DFT results

Compound	Symmetry	Case	Method	Density of states within about 0.2 eV of the Fermi energy [states/eV per atom]
AlB2-type ZrB2	P6/mmm	+1.5% shear strain between [0001] and [1-100]	WC	0.109